First-principles data

r2SCAN gives a thin (010)-oriented layer of ordered In$_{0.5}$Al$_{0.5}$N (~12 Å thick, indexed on the ordered crystal's axes, outermost In replaced by Sc) an electron affinity χ of 2.08 eV.
r2SCAN gives the ordered NiGe$_{0.5}$Si$_{0.5}$(010) surface (space group Pmc2$_{1}$) (5.7-Å-thick slab) an electron work function of 4.45 eV.
LDA predicts that Cs2PbCdBr5Cl (space group Pmmm) has a computed energy gap of 0.67 eV.
WC predicts that Cu4 Na1 O4 (space group P$\bar{3}$m1) (remark: doubtful: it includes the strain energy of another functional's geometry) has a ΔE$_{f}$ of -0.50 eV per atom.
PBEsol gives the (100) surface of LiAlBr4 (space group Cmmm) (8.4 Å film) a specific surface energy of 0.36 J m-2.
PBEsol predicts that neutral O at an interstitial site in Al3 Pt2 (space group P$\bar{3}$m1) (supercell size: 30 atoms) has a D(E) averaged from about 0.4 eV below to about 0.4 eV above E$_{F}$ of 0.208 states/eV per atom.
PBE predicts that the (110) surface of MnPtSb (space group F-43m) (4.4 Å film) has a specific surface energy of 0.99 J m-2.
PBEsol predicts that the ordered Hf$_{0.5}$Ti$_{0.5}$O$_{2}$(100) surface (space group Pmn2$_{1}$) (5.8-Å-thick slab) has a computed energy gap of 4.12 eV. Experiment gives Hf0.5Ti0.5O2 (orthorhombic, Pbcn) an optical gap of 3.42 eV (film, as deposited, indirect allowed transition, XPS Hf:Ti 0.48:0.52, optical absorption).